formula  symmetry  case  method  remark  result
trigonal Sn₃As₂Se₆  P3̄  -  DFT-r2SCAN  -  length of lattice vector a 7.296 angstrom; lattice parameter c 6.811 angstrom
L12 TiPd₃  -  Pt_Pd, x_Pt = 8.33%  DFT-r2SCAN  -  length of lattice vector a 3.895 angstrom; average distance from the impurity site to the 12 nearest atoms 2.753 angstrom; ΔV_atom/V_atom 0.183 %
monoclinic Co₂Ag₂Cu₃  C2/m  -  DFT-PBEsol  -  length of lattice vector a 8.552 angstrom; cell parameter along the b axis 3.524 angstrom; lattice parameter c 5.946 angstrom; density 9.762 g/cm³; average nearest-neighbor distance 2.461 angstrom; angle between the a and c axes of the conventional cell 95.65 °
monoclinic NbMo₂Se₆  Cm  -  r2SCAN+D3(BJ)  -  length of lattice vector a 12.83 angstrom; cell parameter along the b axis 3.365 angstrom; lattice parameter c 10.05 angstrom; density 6.745 g/cm³; average nearest-neighbor distance 2.535 angstrom; angle between the a and c axes of the conventional cell 120.6 °
orthorhombic ordered In₀.₈₇₅Al₀.₁₂₅Sb  Amm2  -  DFT-r2SCAN  -  length of lattice vector a 9.204 angstrom; cell parameter along the b axis 9.207 angstrom; lattice parameter c 12.99 angstrom
orthorhombic Cr₆Rh₅Pt  Immm  -  DFT-PBEsol  doubtful  length of lattice vector a 3.703 angstrom; cell parameter along the b axis 7.327 angstrom; lattice parameter c 11.16 angstrom; density 11.20 g/cm³; average nearest-neighbor distance 2.587 angstrom; minimum atomic pair distance r_min 2.578 angstrom
CuAu-ordered CuInS₂  P4̄m2  Fe_Cu, sublattice concentration 1/8  DFT-r2SCAN  -  length of lattice vector a 3.937 angstrom; lattice parameter c 5.503 angstrom; average distance from the impurity site to the 4 nearest atoms 2.323 angstrom; ΔV_atom/V_atom 0.510 %
stannite Cu2ZnSiTe4  I-42m  Ge substituting for Cu, 1 in 10  DFT-r2SCAN  -  length of lattice vector a 6.030 angstrom; lattice parameter c 12.03 angstrom; average distance from the impurity site to the 4 nearest atoms 2.860 angstrom; ΔV_atom/V_atom 2.870 %
tetragonal CuCoAs  P4/nmm  Sn_As, sublattice concentration 1/8  DFT-r2SCAN  -  length of lattice vector a 3.722 angstrom; lattice parameter c 5.729 angstrom; average distance from the impurity site to the 9 nearest atoms 2.592 angstrom; ΔV_atom/V_atom 0.958 %
triclinic TiMo₃Se₇Te  P1  S_Se (site 3 of 7), sublattice concentration 1/14  r2SCAN+D3(BJ)  -  length of lattice vector a 3.354 angstrom; cell parameter along the b axis 5.841 angstrom; lattice parameter c 13.43 angstrom; average distance from the impurity site to the 3 nearest atoms 2.409 angstrom; ΔV_atom/V_atom -0.774 %
Sb₂Te₃  -  2D form  DFT-r2SCAN  -  length of lattice vector a 4.296 angstrom; separation of the outermost nuclei along the surface normal 7.364 angstrom
rhombohedral VNb₂TaC₄  R3̄m  N_C (next to 3 Nb and 3 Ta), sublattice concentration 1/16  DFT-r2SCAN  -  length of lattice vector a 3.117 angstrom; lattice parameter c 30.33 angstrom; average distance from the impurity site to the 6 nearest atoms 2.270 angstrom; ΔV_atom/V_atom -0.228 %